- MnCrO4 (I41md): r2SCAN ΔH$_{f}$ -2.08 eV/atom